Computed values

crystal; space group; system; functional; remark; result
initially adsorbate-free CoSi2(111) with an outermost Si-Co-Si trilayer, bearing 3.6 adsorbed O atoms per nm²; -; 1.10 nm² supercell; rev-vdW-DF2//r2SCAN+rVV10; a rebuilt layer, which a real surface needn't reach; "electronic work function 5.43 eV; work function change relative to the unmodified surface 0.13 eV"
Ga2O3 in the amorphous state; -; "Ga atom (neighbours O at 1.83, 1.84 and 1.91 Å; H at 1.58 Å; nearest metal Ga at 3.04 Å; 1.58 Å from the defect) at an O vacancy with one H 3.4 Å away (charge 0; as H on metal; the missing O was bonded to 3 Ga; the metals nearest to the vacant site are Ga at 2.2 Å, Ga at 2.4 Å, Ga at 2.6 Å, Ga at 3.1 Å and Ga at 3.3 Å)"; HSE06 on r2SCAN geometries; "not checked against measurements; a learned potential made the glass; this method's Ga and In couplings were 30 to 70% too small in two measured radicals; the isotropic part lacks core polarization; this form is never the stable one in HSE06"; "⁶⁹Ga isotropic HFC constant 7.4 MHz; smallest-magnitude ⁶⁹Ga A-tensor principal value 2.3 MHz; principal value of A(⁶⁹Ga) with the second-largest magnitude 2.5 MHz; principal ⁶⁹Ga hyperfine coupling constant of largest magnitude 17.6 MHz"
surface reaction SiH3SiH2(a) → SiH3(a) + SiH2(a) on NiSi(010) terminated by both Ni and Si atoms (cell with b < a < c); -; -; optB88-vdW//rev-vdW-DF2; "the same calculation in rev-vdW-DF2 missed its lab check; further bonds break past the saddle"; forward activation barrier from the adsorbed reactant 0.30 eV
an Al vacancy near the interface of Si3N4 on the polar faces of Al0.25Ga0.75N; -; 5.8 Å into the Al0.25Ga0.75N from interface 1, the metal face, (0001), of Al0.25Ga0.75N against Si3N4, at a site bonded to 4 N; HSE06 hybrid DFT; "one site in one model; this method missed its lab check"; A_iso(14N) of the atom with the highest spin population, q = -1 16.5 MHz
hafnium orthosilicate; I41/amd; manganese substitutional on hafnium, total spin moment of 4 μB in the -1 charge state and 5 μB in the -2 charge state; DD-r2SCAN; such barriers missed their lab check, and real ones can be far lower; "ΔEb for electron capture, q = -1 (classical, from potential energy curves along the configuration coordinate) 2.28 eV; Eb (Marcus), hole capture, q = -2 0.72 eV"
Sc/P co-doped tetragonal Hf0.5Zr0.5O2 (P42/nmc) with 6.25% Sc and 6.25% P on the cation sites; -; fully relaxed Hf14Zr14Sc2P2O64 supercell, one special quasi-random structure; r2SCAN+rVV10; "not checked against measurements; the tetragonal cell is distorted, and is tetragonal only on average; the cell is held, and may deform if free"; mean high-frequency relative permittivity 4.75
a-HfO2 on a-In3GaZn2O8; -; "W on In's site with added H (charge +4; 4.5 Å into the amorphous In3GaZn2O8 from the interface; nearest its centre are O at 1.3 Å, W at 1.5 Å and H at 1.5 Å) in a stack"; PBEsol on HSE06 geometries; "atoms' shifts narrowly missed their lab check; one small model of the interface; includes a wider rearrangement of the stack"; "defect-induced In 3d core-level binding-energy shift without final-state effects, for an individual atom 2.6 Å from the defect centre 0.90 eV; defect-induced O 1s core-level binding-energy shift without final-state effects, for an individual atom 3.1 Å from the defect centre 1.01 eV; initial-state ΔBE(O 1s) due to the defect (single atom, lower ΔBE of 2 site types 3.2 Å from defect center) 0.58 eV; defect-induced chemical shift of the oxygen 1s binding energy (initial state, one atom, higher-valued of 2 environments at 3.2 Å from the defect centre) 1.03 eV; defect-induced In 3d core-level binding-energy shift without final-state effects, for an individual atom 3.4 Å from the defect centre 0.90 eV; defect-induced Ga 2p core-level binding-energy shift without final-state effects, for an individual atom 3.8 Å from the defect centre 0.74 eV"
cubic yttrium(III) oxide; Ia-3; oxygen vacancy paired with a germanium substitutional on yttrium, charge -2, spin 1/2, on the Y site with 6 O at a mean 2.28 Å, about C1 symmetry, nucleus: Y with 5 O at 2.23 to 2.29 Å, 3.24 Å from the atom with the most spin; r2SCAN on HSE06 geometries; the isotropic part lacks core polarization; "A_iso(⁸⁹Y) -8.47 MHz; ⁸⁹Y uniaxial hyperfine constant (A∥ − a_iso)/2 -1.69 MHz"
ruthenium monosilicide; Pm-3m; chromium substitutional on ruthenium, chemical-potential range limited by precipitation of the pure elements or by vacancies forming spontaneously, without other compounds as competing phases; r2SCAN meta-GGA; "not checked against measurements; may not be converged with the cell's size"; "solution energy of Cr under Ru-rich conditions, relative to bulk Cr -0.01 eV; solution energy of Cr under Si-rich conditions, relative to bulk Cr -0.28 eV"
SiGe:Cd (F-43m, [Cd] = 1.5×10²¹ cm⁻³, 6.25% of the Si sublattice); -; ordered alloy, periodically repeated neutral dopants, lattice constants fixed at the undoped r2SCAN values, no SOC; r2SCAN meta-GGA; not checked against measurements; "doping-induced shift of the lowest sublevel of the split valence band edge -0.738 eV; spectral weight w of the lowest-lying state split from the VB edge 25 %; shift of the second-lowest VBM sublevel (doped − undoped) 0.506 eV; spectral weight carried by the second-lowest component of the split valence band maximum 71 %"
rutile titania; -; technetium substitutional on titanium, total spin moment of 2 μB in the -1 charge state and 3 μB in the -2 charge state; HSE06 hybrid DFT; "depends on the cell's size; such values missed their lab check"; "Franck–Condon energy EFC in final charge state -1, from the ground-state geometry of initial charge state -2 0.90 eV; Huang-Rhys parameter for charge state -1, from the relaxed geometry of charge state -2 23; effective mode energy in charge state -1, one-dimensional -1/-2 configuration coordinate 31 meV; effective mode energy in charge state -2, one-dimensional -1/-2 configuration coordinate 28 meV"
initially bare Al(110), then modified (added O: 2.2 per nm²); -; recoil ejection of Al from the surface, kick along the outward normal to the Al atom, which has 6 Al-Al and 2 Al-O bonds to the surface and lies 1.29 Å below the highest atom, 0.90 nm² cell at 0 K, one trajectory after a recoil of 8.335 eV; r2SCAN molecular dynamics; -; "height gained by the aluminum atom after 71.41 fs 3.57 Å; height gained by the aluminum atom after 83.03 fs 4.02 Å; height gained by the aluminum atom after 99.32 fs 4.54 Å; height gained by the aluminum atom after 119.92 fs 5.02 Å; height gained by the aluminum atom after 149.8 fs 5.54 Å"